{"compound": "RhPb2", "space_group": "I4/mcm", "method": "r²SCAN", "calculated Eg (with SOC) [eV]": 0.00, "measured": "band gap = 0 eV (C16, a metal, no gap)"}
{"compound": "orthorhombic CoPd2", "space_group": "Pnma", "method": "r²SCAN", "magnetic moment per atom [μB per atom]": 0.9}